Simulation summary

* aluminum nitride AlN, C-on-N substitution neighboring a Mg-on-Al substitution, charge 0, spin 1, about Cs symmetry, nucleus: N with 3 Al at 1.84 to 1.87 Å and 1 Mg at 1.99 Å, 3.33 Å from the atom with the most spin, mean of 2 alike: HSE06 (remark: the ground state is unsure) p contribution to the site's PAW-sphere spin magnetisation 0.029 electrons
* sapphire (Al$_{2}$O$_{3}$), Ca-on-Al substitution neighboring an Y-on-Al substitution, charge 0, spin 1/2, about C1 symmetry, nucleus: O with 3 Al at 1.87 to 1.98 Å and 1 Ca at 2.47 Å, with the most spin: HSE06 p contribution to the site's PAW-sphere spin magnetisation 0.524 electrons
* gallium nitride GaN, Be-on-Ga substitution neighboring a Ga-site vacancy, charge -1, spin 3/2, about C1 symmetry, nucleus: N with 3 Ga at 1.92 to 1.93 Å, 3.62 Å from the atom with the most spin, mean of 2 alike: HSE06 p contribution to the site's PAW-sphere spin magnetisation 0.525 electrons
* baddeleyite-type HfO$_{2}$, Si-on-Hf substitution neighboring a Si-on-Hf substitution, charge +1, spin 1/2, about C1 symmetry, nucleus: O with 3 Hf at 2.06 to 2.18 Å, 2.56 Å from the atom with the most spin: HSE06 p contribution to the site's PAW-sphere spin magnetisation 0.011 electrons